DFT results

## alpha-GeSe [Pnma]
r2SCAN+rVV10 results
shear modulus μ: 29 GPa
Young's modulus (Y): 69 GPa

## CdI [R-3m]
r2SCAN+rVV10 results
shear modulus μ: 8 GPa
Young's modulus (Y): 20 GPa

## PbBiSbTe [R3m]
r²SCAN results
shear modulus μ: 18 GPa
Young's modulus (Y): 44 GPa

## CoZn5Cu4S10 [R3m]
r²SCAN results
shear modulus μ: 26 GPa
Young's modulus (Y): 71 GPa

## K4Cu2O3 [P-1]
r2SCAN+U results
shear modulus μ: 12 GPa
Young's modulus (Y): 31 GPa

## AsTe2 [P-3m1]
r2SCAN+rVV10 results
shear modulus μ: 22 GPa
Young's modulus (Y): 55 GPa

## TaTiN2 [P63/mmc]
r2SCAN+rVV10 results
shear modulus μ: 193 GPa
Young's modulus (Y): 483 GPa

## ZrN [P63/mmc]
r²SCAN results
shear modulus μ: 175 GPa
Young's modulus (Y): 427 GPa
observed: ZrN (Fm-3m): shear modulus = 160 GPa; ZrN (fcc, Fm-3m): Young's modulus = 510 GPa